DFT results

| Formula | Symmetry | Method | Result | lab value |
|---|---|---|---|---|
| TiNb3Sn2B2 | P3m1 | r2SCAN meta-GGA | spectral position of the reflectivity minimum 670 nm; reflectance at the dip minimum 44 % | - |
| Rb3PS4 | Pnma | r2SCAN+rVV10 | cell volume per atom 29.1 Å³/atom | - |
| Ge2InLa | P42mc | r2SCAN meta-GGA | small-sphere absorption in water over the 400–700 nm range 10 μm²/μm³; small-sphere absorption in water over the 700–1350 nm range 3.7 μm²/μm³ | - |
| MnNi3 | Pmmm | r2SCAN meta-GGA | mean Bader effective charge Q_B of Mn 0.60 e; mean Bader effective charge Q_B of Ni -0.20 e | - |
| Al2CHf3Ni | Fd-3m | r2SCAN meta-GGA | calculated electronic band gap 0.00 eV | - |
| LaRb3Se6Tb2 | C2/m | r2SCAN+rVV10 shifted to the HSE06 gap | refractive index at 589 nm normal to the ab plane 2.29; refractive index n along [010] at λ = 589 nm 2.45; index of refraction along a at a wavelength of 589 nm 2.45 | - |
| Ru2Ir3 | C2/c | r2SCAN meta-GGA | Ru 4d projected DOS at the Fermi level (states/eV per Ru atom) 0.98; Ir 5d projected DOS at the Fermi level (states/eV per Ir atom) 0.82 | - |
| Al3CaPt2 | C2/m | r2SCAN meta-GGA | Ca 3d projected DOS at the Fermi level (states/eV per Ca atom) 0.39; Pt 5d projected DOS at the Fermi level (states/eV per Pt atom) 0.18; Al 3p projected DOS at the Fermi level (states/eV per Al atom) 0.39 | - |
| Nd(NH2SO3)3·2H2O | P-1 | r2SCAN+rVV10 | stiffness coefficient c45 -2.5 GPa; stiffness coefficient c46 0.6 GPa; stiffness coefficient c56 -5.1 GPa | - |
| P | Pm | r2SCAN+rVV10 | electron effective mass along an axis tilted 20 degrees from [101] 0.28 mₑ; electron effective mass along an axis tilted 13 degrees from [10−1] 1.7 mₑ; electron effective mass along the b axis 5.8 mₑ | P (black phosphorus, Cmce): electron mass 0.103 m_e (single crystal, cyclotron mass, field perpendicular to bc plane, 1.3-3.2 meV, cyclotron resonance) |
| Ag2Cr2VS6 | C2/m | r2SCAN meta-GGA | cell volume per atom 20.1 Å³/atom | - |
| NSn2Ti4 | I4/mmm | r2SCAN meta-GGA | bare Drude plasma energy 2.75 eV; smallest eigenvalue of the unscreened plasma frequency tensor 2.62 eV; lowest plasmon energy 16.04 eV; total solar absorptance of an opaque surface 48 %; visible light transmittance of a 10 nm film 27 %; width of the energy range where the principal components of Re ε differ in sign 0.00 eV | - |